Compound	Symmetry	Theory	N(E) within ~0.4 eV of E_F [states/eV per atom]
Ag2P2S7	C2/m	HSE06	0.347